DFT (PBE) run on monoclinic Sc9Al6C2N13 in Cm, two solute atoms far from each other (remark: doubtful: the moment doesn't fit the electron count, so bands are partly filled on this k-mesh) finished: net spin magnetisation per cell = 0.700 μ_B, maximum local spin moment = 0.210 μ_B
SCAN run on α-molybdenum ditelluride, substitutional iron on the molybdenum site (Fe_{Mo}), -2% (0001) epitaxial strain, dopant fraction 1/8 finished: net spin magnetisation per cell = 2 μ_B, maximum local spin moment = 2.606 μ_B
MS2 run on HgAl2Se4 in I41/amd, neutral Hg-on-Al antisite, 28-atom cell (remark: doubtful: the moment doesn't fit the electron count, so bands are partly filled on this k-mesh) finished: net spin magnetisation per cell = 0.564 μ_B, maximum local spin moment = 0.078 μ_B
vdW-DF2 run on rhombohedral CrF3 (chromium trifluoride) in R-3c, substitutional sulfur on the fluorine site (S_{F}), 1 of 24 replaced finished: net spin magnetisation per cell = 23 μ_B, maximum local spin moment = 2.741 μ_B
DFT (PBE) run on HfZrSi2O8 in I-4m2, Bi substituting for Hf, 1 in 4 finished: net spin magnetisation per cell = 1 μ_B, maximum local spin moment = 0.143 μ_B
r2SCAN+rVV10 run on orthorhombic Ta2O5 (tantalum(V) oxide) in Pmmn, substitutional fluorine on the oxygen site (F_{O}) (site 2 of 3), 10% F doping (remark: doubtful) finished: net spin magnetisation per cell = 0.183 μ_B, maximum local spin moment = 0.100 μ_B
DFT (PBE) run on rock-salt BaS in Fm-3m, neutral Ba vacancy, 32-atom cell (remark: doubtful: the moment doesn't fit the electron count, so bands are partly filled on this k-mesh) finished: net spin magnetisation per cell = 1.355 μ_B, maximum local spin moment = 0.125 μ_B
hybrid DFT (HSE06) run on AlSb in P3m1, neutral Al vacancy, under +0.8% of biaxial strain in the (0001) plane, 36-atom cell finished: net spin magnetisation per cell = 3 μ_B, maximum local spin moment = 0.253 μ_B
vdW-DF2 run on cubic V6HgGe in Pm-3, neutral germanium antisite on the mercury site (Ge_{Hg}), simulation box of 32 atoms finished: net spin magnetisation per cell = 0.330 μ_B, maximum local spin moment = 0.017 μ_B
PBE+D3(BJ) run on AuI in P42/ncm, Te substituting for I, under +3% of biaxial strain in the (001) plane, 12.5% Te (remark: doubtful: the moment doesn't fit the electron count, so bands are partly filled on this k-mesh) finished: net spin magnetisation per cell = 0.807 μ_B, maximum local spin moment = 0.242 μ_B
DFT (PBE) run on cubic Ge3N4 (germanium(IV) nitride) in I-43d, neutral nitrogen monovacancy (V_{N}), simulation box of 28 atoms (remark: doubtful) finished: net spin magnetisation per cell = 0.099 μ_B, maximum local spin moment = 0.004 μ_B
PBE+D3(BJ) run on tetragonal CdHgBr2I2 in P-4m2, substitutional selenium on the iodine site (Se_{I}), 1 of 8 replaced finished: net spin magnetisation per cell = 1.001 μ_B, maximum local spin moment = 0.477 μ_B
DFT (PBEsol) run on tetragonal ZnTe (zinc telluride) in I-4m2, neutral hydrogen interstitial (H_{i}), 32-atom supercell at +1.6% (001) epitaxial strain finished: net spin magnetisation per cell = 1 μ_B, maximum local spin moment = 0.134 μ_B
DFT (PBEsol) run on Cd2HgCl6, neutral Cd vacancy in a sheet, 27-atom cell finished: net spin magnetisation per cell = 2 μ_B, maximum local spin moment = 0.148 μ_B
DFT (PBEsol) run on tetragonal KLaTi2O6 in P4/mmm, substitutional nitrogen on the oxygen site (N_{O}) (site 2 of 3), 16.7% N doping finished: net spin magnetisation per cell = 1 μ_B, maximum local spin moment = 0.247 μ_B
DFT (PBE) run on monoclinic InGa4P5 in Cm, neutral gallium monovacancy (V_{Ga}) (site 3 of 4), simulation box of 30 atoms (remark: doubtful) finished: net spin magnetisation per cell = 0.997 μ_B
DFT (LDA) run on C (carbon), substitutional nitrogen impurity (N_{C}) in a sheet, 1 of 32 replaced (remark: doubtful) finished: net spin magnetisation per cell = 0.445 μ_B, maximum local spin moment = 0.029 μ_B
PBE+D3(BJ) run on ε-indium monoselenide, neutral indium monovacancy (V_{In}) (site 2 of 2), simulation box of 32 atoms (remark: doubtful: the moment doesn't fit the electron count, so bands are partly filled on this k-mesh) finished: net spin magnetisation per cell = 0.554 μ_B, maximum local spin moment = 0.029 μ_B
DFT (PBEsol) run on NiO2, neutral Ni vacancy in a sheet, under -1.5% of biaxial strain in its plane, 36-atom cell finished: net spin magnetisation per cell = 4 μ_B, maximum local spin moment = 0.454 μ_B
MS2 run on trigonal Al2GaP3 in P3m1, substitutional lead on the aluminum site (Pb_{Al}) (site 2 of 2), 1 of 8 replaced (remark: doubtful: the moment doesn't fit the electron count, so bands are partly filled on this k-mesh) finished: net spin magnetisation per cell = 0.556 μ_B, maximum local spin moment = 0.067 μ_B
DFT (PBE) run on monoclinic Mg2GeSiN4 in Pc, substitutional aluminum on the silicon site (Al_{Si}), 1 of 4 replaced (remark: doubtful: the moment doesn't fit the electron count, so bands are partly filled on this k-mesh) finished: net spin magnetisation per cell = 0.871 μ_B, maximum local spin moment = 0.090 μ_B
AM05 run on triclinic Si5Ge7N16 in P1, substitutional carbon on the nitrogen site (C_{N}) (site 10 of 16), 1 of 16 replaced finished: net spin magnetisation per cell = 0.998 μ_B, maximum local spin moment = 0.371 μ_B
PBEsol+D3(BJ) run on monoclinic MgZn3O4 in Pm, neutral magnesium monovacancy (V_{Mg}), simulation box of 32 atoms finished: net spin magnetisation per cell = 2 μ_B, maximum local spin moment = 0.296 μ_B
DFT (PBE) run on orthorhombic BaPbTi2O6 in Imm2, substitutional iron on the titanium site (Fe_{Ti}), 25% Fe doping finished: net spin magnetisation per cell = 4 μ_B, maximum local spin moment = 2.849 μ_B
mBJ run on tetragonal ScSi2TaO8 in I-4m2, substitutional antimony on the silicon site (Sb_{Si}) (site 1 of 2), 1 of 6 replaced (remark: doubtful: the moment doesn't fit the electron count, so bands are partly filled on this k-mesh) finished: net spin magnetisation per cell = 0.778 μ_B, maximum local spin moment = 0.193 μ_B
r2SCAN+rVV10 run on rhombohedral Cr2S3 (dichromium trisulfide) in R-3, neutral chromium interstitial (Cr_{i}), simulation box of 30 atoms finished: net spin magnetisation per cell = 3.903 μ_B, maximum local spin moment = 2.788 μ_B
DFT (PBEsol) run on orthorhombic Na3CuO2 in Ibam, neutral copper monovacancy (V_{Cu}), simulation box of 24 atoms finished: net spin magnetisation per cell = 1 μ_B, maximum local spin moment = 0.149 μ_B
optB88-vdW run on MgZnO2 in Pmma, Mn substituting for Zn, 1 in 8 finished: net spin magnetisation per cell = 4.969 μ_B, maximum local spin moment = 4.346 μ_B
r2SCAN+rVV10 run on cubic MgO (magnesia) in Fm-3m, neutral magnesium monovacancy (V_{Mg}), simulation box of 32 atoms finished: net spin magnetisation per cell = 2 μ_B, maximum local spin moment = 0.180 μ_B
PBE+D3(BJ) run on Pd3P2S8 in P-3m1, neutral P vacancy, 26-atom cell (remark: doubtful: the moment doesn't fit the electron count, so bands are partly filled on this k-mesh) finished: net spin magnetisation per cell = 0.875 μ_B, maximum local spin moment = 0.189 μ_B
PBE+D3(BJ) run on trigonal InGa5Al2Se8 in P3m1, substitutional chlorine on the selenium site (Cl_{Se}) (site 2 of 8), 4.17% Cl doping (remark: doubtful) finished: net spin magnetisation per cell = 0.499 μ_B, maximum local spin moment = 0.029 μ_B
DFT (LDA) run on nevskite (bismuth monoselenide), substitutional lead on the bismuth site (Pb_{Bi}) (site 3 of 3), 5.56% Pb doping (remark: doubtful) finished: net spin magnetisation per cell = 0.004 μ_B, maximum local spin moment = 0.001 μ_B